Calculated properties

We ran r²SCAN with semicore states on an O atom (bonded to 1 In, 1 Ga and 1 Zn at 1.85 to 2.16 Å) in low-density a-InGaZnO4 model with ρ = 4.75 g·cm⁻³ (non-defective cell, melt-quench realization 2) (remark: such values missed their lab check; a learned potential made the glass) and found that its ¹⁷O NMR quadrupolar coupling parameter C_Q is 4.92 MHz.